| crystal | system | theory | remark | result |
|---|---|---|---|---|
| gaseous W(vtms)(CO)4 | name: tetracarbonyl(vinyltrimethylsilane)tungsten | r2SCAN-D4//ωB97X-D3(BJ) | not checked against measurements | ionization energy without geometry relaxation 7.56 eV; adiabatic ionization potential with rearrangement of the cation 7.41 eV; EA (vertical) 0.63 eV; adiabatic electron affinity (anion optimises to a rearranged structure) 1.82 eV; vertical detachment energy of the rearranged anion 2.38 eV |
| gaseous SeMe(OtBu) | name: (tert-butoxo)(methyl)selenium | ωB97M-V//ωB97X-D3(BJ) | not checked against measurements | ionization energy without geometry relaxation 8.21 eV; adiabatic ionization energy (AIE) 7.69 eV; AEA 0.36 eV |
| gaseous InMe2(NEtMe) | name: (ethylmethylamido)dimethylindium | CCSD(T)//ωB97X-D3(BJ) | not checked against measurements | ionization energy without geometry relaxation 7.51 eV; adiabatic ionization energy (AIE) 7.00 eV; AEA 0.35 eV; anion vertical electron detachment energy (VEDE) 1.09 eV |
| gaseous Y(NH2)(NMe2)2 | name: amidobis(dimethylamido)yttrium | r2SCAN-D4//ωB97X-D3(BJ) | not checked against measurements | ionization energy without geometry relaxation 6.74 eV; adiabatic ionization energy (AIE) 6.65 eV; AEA 0.45 eV; anion vertical electron detachment energy (VEDE) 0.65 eV |
| gaseous LaEt3 | name: triethyllanthanum | ωB97M-V//ωB97X-D3(BJ) | not checked against measurements | ionization energy without geometry relaxation 7.49 eV; adiabatic ionization energy (AIE) 6.61 eV; AEA 0.08 eV; anion vertical electron detachment energy (VEDE) 0.47 eV |
| gaseous BMe3(SMe2) | name: (dimethyl sulfide)trimethylboron | r2SCAN-D4//ωB97X-D3(BJ) | not checked against measurements | ionization energy without geometry relaxation 8.98 eV; adiabatic ionization energy (AIE) 8.15 eV |
| gaseous Si(GeH3)(NMe2)3 | name: tris(dimethylamino)(germyl)silane | B2GP-PLYP-D3(BJ)//ωB97X-D3(BJ) | not checked against measurements | ionization energy without geometry relaxation 7.55 eV; adiabatic ionization energy (AIE) 7.29 eV |
| gaseous TaF4(NCO) | name: tetrafluoro(isocyanato)tantalum | CCSD(T)//ωB97X-D3(BJ) | not checked against measurements | ionization energy without geometry relaxation 12.31 eV; adiabatic ionization energy (AIE) 10.91 eV; EA (vertical) 0.91 eV; AEA 1.49 eV; anion vertical electron detachment energy (VEDE) 2.66 eV |
| gaseous SnH3(OSiMe3) | name: trihydrido(trimethylsiloxo)tin | CCSD(T)//ωB97X-D3(BJ) | not checked against measurements | ionization energy without geometry relaxation 9.92 eV; adiabatic ionization energy (AIE) 8.96 eV; AEA 0.13 eV; anion vertical electron detachment energy (VEDE) 1.88 eV |
| gaseous SbH2(NHtBu) | name: (tert-butylamido)dihydridoantimony | B2GP-PLYP-D3(BJ)//ωB97X-D3(BJ) | not checked against measurements | ionization energy without geometry relaxation 8.51 eV |
| gaseous LaCl3(NMe3) | name: trichloro(trimethylamine)lanthanum | r2SCAN-D4//ωB97X-D3(BJ) | not checked against measurements | ionization energy without geometry relaxation 9.52 eV; adiabatic ionization energy (AIE) with the cation as a loose complex of fragments 8.21 eV; AEA 0.62 eV; anion vertical electron detachment energy (VEDE) 1.24 eV |
| gaseous Co(CO)(NO)(N2) | name: carbonyl(dinitrogen)(nitrosyl)cobalt | CCSD(T)//ωB97X-D3(BJ) | - | ionization energy without geometry relaxation 7.50 eV |
| gaseous HfCpBr2 | name: dibromo(cyclopentadienyl)hafnium | CCSD(T)//ωB97X-D3(BJ) | not checked against measurements | ionization energy without geometry relaxation 6.76 eV; adiabatic ionization energy (AIE) 6.71 eV; EA (vertical) 0.82 eV |
| gaseous W(CO)3(PH3) | name: tricarbonyl(phosphine)tungsten | CCSD(T)//ωB97X-D3(BJ) | not checked against measurements | ionization energy without geometry relaxation 7.70 eV; adiabatic ionization energy (AIE) 7.53 eV; EA (vertical) 1.41 eV; AEA 1.56 eV; anion vertical electron detachment energy (VEDE) 1.60 eV |
| gaseous Ge(NHMe)(NEtMe) | name: (ethylmethylamido)(methylamido)germanium | CCSD(T)//ωB97X-D3(BJ) | not checked against measurements | ionization energy without geometry relaxation 7.96 eV; adiabatic ionization energy (AIE) 7.58 eV |
| gaseous Mo(allyl)(CO)2 | name: (allyl)dicarbonylmolybdenum | CCSD(T)//ωB97X-D3(BJ) | not checked against measurements; a ground state's spin is unsure | ionization energy without geometry relaxation 7.33 eV; adiabatic ionization energy (AIE) 6.68 eV; EA (vertical) 1.62 eV; AEA 1.96 eV |